| crystal | symmetry | method | result |
|---|---|---|---|
| SnVF4 | C2/c | r²SCAN+U+rVV10 | volume 13.4 Å³ per atom |
| SrMnGeO5 | P-3m1 | r²SCAN+U | formation energy -2.10 eV per atom |
| C1 N1 Tc3 | P6₃mc | DFT-r2SCAN | volume 10.6 Å³ per atom |
| Be1 N4 Si2 Zn1 | I4̄ | DFT-r2SCAN | electronic permittivity by r2SCAN 4.61 |